Simulation summary

Calculations on Ba₃Pt₂Sb₂ (R-3m, rhombohedral) with r2SCAN+rVV10, for the best-conducting or the mean polarisation (remark: above a zero of ε1 at 0.60 eV that is too damped to count) yield an energy of the lowest-lying plasmon mode for the most conducting or the mean polarization of 10.08 eV.

With PBEsol, for the best-conducting or the mean polarisation, we obtain for AcBiTe (I4/mmm, tetragonal) (wavelength: 555, thickness: 200) (remark: above a zero of ε1 at 1.86 eV that is too damped to count) an energy of the lowest-lying plasmon mode for the most conducting or the mean polarization of 12.50 eV.

Calculations on CaMgCd (Amm2, orthorhombic) with r2SCAN, for the best-conducting or the mean polarisation yield an energy of the lowest-lying plasmon mode for the most conducting or the mean polarization of 10.29 eV.

Calculations on TiMoRe (P-3m1, trigonal) with r2SCAN, for the best-conducting or the mean polarisation (remark: above a zero of ε1 at 1.74 eV that is too damped to count) yield an energy of the lowest-lying plasmon mode for the most conducting or the mean polarization of 12.22 eV.

With r2SCAN, for the best-conducting or the mean polarisation, we obtain for ZnAl (P6₃/mmc, hexagonal) an energy of the lowest-lying plasmon mode for the most conducting or the mean polarization of 15.21 eV.

With r2SCAN, for the best-conducting or the mean polarisation, we obtain for 2H-NbS2 (P63/mmc) an energy of the lowest-lying plasmon mode for the most conducting or the mean polarization of 8.38 eV.

With r2SCAN+rVV10, for the best-conducting or the mean polarisation, we obtain for Cd₂NbS₂ (R3m, rhombohedral) an energy of the lowest-lying plasmon mode for the most conducting or the mean polarization of 17.62 eV.

Calculations on BaBiPo₂Te (P4/nmm, tetragonal) with r2SCAN, for the best-conducting or the mean polarisation (remark: above a zero of ε1 at 3.77 eV that is too damped to count) yield an energy of the lowest-lying plasmon mode for the most conducting or the mean polarization of 12.52 eV.

Calculations on K₂Cu₅P₃ (R3m, rhombohedral) with r2SCAN+rVV10, for the best-conducting or the mean polarisation yield an energy of the lowest-lying plasmon mode for the most conducting or the mean polarization of 1.63 eV.

With r2SCAN, for the best-conducting or the mean polarisation, we obtain for Zr₄P₄S (I4/m, tetragonal) an energy of the lowest-lying plasmon mode for the most conducting or the mean polarization of 18.95 eV.

With r2SCAN+rVV10, for the best-conducting or the mean polarisation, we obtain for β′-CuZn an energy of the lowest-lying plasmon mode for the most conducting or the mean polarization of 2.53 eV.

Calculations on CaZn₂Al₂ (I4/mmm, tetragonal) with r2SCAN, for the best-conducting or the mean polarisation (remark: above a zero of ε1 at 1.52 eV that is too damped to count) yield an energy of the lowest-lying plasmon mode for the most conducting or the mean polarization of 13.10 eV.

Calculations on LiInGa (Pmma, orthorhombic) (wavelength: 250, thickness: 10) with PBEsol, for the best-conducting or the mean polarisation yield an energy of the lowest-lying plasmon mode for the most conducting or the mean polarization of 11.87 eV.

Calculations on Bi₂Ti₂PoS₄ (P-6m2, hexagonal) with r2SCAN+D4, for the best-conducting or the mean polarisation (remark: above a zero of ε1 at 1.87 eV that is too damped to count) yield an energy of the lowest-lying plasmon mode for the most conducting or the mean polarization of 8.14 eV.

With r2SCAN+rVV10, for the best-conducting or the mean polarisation, we obtain for Li₂PtGa₂ (R-3m, rhombohedral) an energy of the lowest-lying plasmon mode for the most conducting or the mean polarization of 14.87 eV.

Calculations on Th2SbAsN2 (P-4m2) with r2SCAN+rVV10, for the best-conducting or the mean polarisation yield an energy of the lowest-lying plasmon mode for the most conducting or the mean polarization of 14.58 eV.

Calculations on layered LiTiO2 (R-3m) (wavelength: 633, thickness: 10) with PBEsol, for the best-conducting or the mean polarisation yield an energy of the lowest-lying plasmon mode for the most conducting or the mean polarization of 2.34 eV and a photon energy at which the interband ε2 reaches 1 for the best-conducting or the mean polarization of 3.90 eV.

Calculations on Ca2Pd4P3 (I-4m2) with r2SCAN, for the best-conducting or the mean polarisation (remark: above a zero of ε1 at 2.11 eV that is too damped to count) yield an energy of the lowest-lying plasmon mode for the most conducting or the mean polarization of 15.01 eV.

Calculations on shandite Ni₃Sn₂S₂ with r2SCAN+rVV10, for the best-conducting or the mean polarisation (remark: above a zero of ε1 at 2.63 eV that is too damped to count) yield an energy of the lowest-lying plasmon mode for the most conducting or the mean polarization of 18.60 eV.

With r2SCAN, for the best-conducting or the mean polarisation, we obtain for perovskite SrPdH₃ an energy of the lowest-lying plasmon mode for the most conducting or the mean polarization of 2.21 eV.

Calculations on Zr2PtZn (Fm-3m) with r2SCAN, for the best-conducting or the mean polarisation yield an energy of the lowest-lying plasmon mode for the most conducting or the mean polarization of 14.17 eV.

With r2SCAN, for the best-conducting or the mean polarisation, we obtain for TaNbS₆ (Pm, monoclinic) (wavelength: 633, thickness: 10) an energy of the lowest-lying plasmon mode for the most conducting or the mean polarization of 2.20 eV.

Calculations on RbTlCl (Cmcm, orthorhombic) with r2SCAN+rVV10, for the best-conducting or the mean polarisation yield an energy of the lowest-lying plasmon mode for the most conducting or the mean polarization of 3.66 eV.

With r2SCAN, for the best-conducting or the mean polarisation, we obtain for CaNi₂Si₂ (I4/mmm, tetragonal) an energy of the lowest-lying plasmon mode for the most conducting or the mean polarization of 16.74 eV.

With r2SCAN, for the best-conducting or the mean polarisation, we obtain for Ca₂AuIn (Fm-3m, cubic) an energy of the lowest-lying plasmon mode for the most conducting or the mean polarization of 10.93 eV.

Calculations on Ni₂SbTe₂ (P6₃/mmc, hexagonal) with r2SCAN+rVV10, for the best-conducting or the mean polarisation (remark: above a zero of ε1 at 0.81 eV that is too damped to count) yield an energy of the lowest-lying plasmon mode for the most conducting or the mean polarization of 18.20 eV.

With r2SCAN, for the best-conducting or the mean polarisation, we obtain for Ni3InC (Pm-3m) (remark: above a zero of ε1 at 1.28 eV that is too damped to count) an energy of the lowest-lying plasmon mode for the most conducting or the mean polarization of 15.15 eV.

With PBEsol, for the best-conducting or the mean polarisation, we obtain for URu₃C (Pm-3m, cubic) (wavelength: 633, thickness: 10) (remark: above a zero of ε1 at 1.36 eV that is too damped to count) an energy of the lowest-lying plasmon mode for the most conducting or the mean polarization of 12.61 eV.

With PBEsol, for the best-conducting or the mean polarisation, we obtain for Y₃Al (Pm-3m, cubic) (wavelength: 633, thickness: 10) an energy of the lowest-lying plasmon mode for the most conducting or the mean polarization of 12.36 eV.

Calculations on Mg₃TiC (P4/mmm, tetragonal) with r2SCAN, for the best-conducting or the mean polarisation yield an energy of the lowest-lying plasmon mode for the most conducting or the mean polarization of 11.43 eV.

With r2SCAN, for the best-conducting or the mean polarisation, we obtain for BaMg₃In (I4mm, tetragonal) an energy of the lowest-lying plasmon mode for the most conducting or the mean polarization of 9.65 eV.

With r2SCAN, for the best-conducting or the mean polarisation, we obtain for TaSe₃ (P2₁/m, monoclinic) an energy of the lowest-lying plasmon mode for the most conducting or the mean polarization of 20.69 eV.